Simulation summary

Task: estimate the HSE06 result for Mg_Sn in rutile tin dioxide (P4_2/mnm) (charge +1, spin 3/2, about Cs symmetry, nucleus: Sn with 6 O at 2.06 to 2.10 Å, 4.26 Å from the atom with the most spin, mean of 2 alike) (remark: a lower, rearranged state exists; the ground state is unsure; the isotropic part lacks core polarization).
Answer: a_iso(¹¹⁹Sn) 6.86 MHz and ¹¹⁹Sn dipolar hyperfine coupling T (A∥ = a_iso + 2T) -0.37 MHz